At the optPBE-vdW level, TaNb2W3 (P4/mmm) (remark: doubtful: it includes the strain energy of another functional's geometry) shows a formation energy of -0.07 eV atom⁻¹.
According to PBEsol, Ir4SnPb3 (Imm2) has a formation energy of 0.16 eV atom⁻¹.
At the N12 level, Sc3NiZn2 (Cmmm) (remark: doubtful: it includes the strain energy of another functional's geometry) shows a formation energy of -0.35 eV atom⁻¹.
According to PBEsol, TiVO4 (P212121) has a formation energy of -2.76 eV atom⁻¹.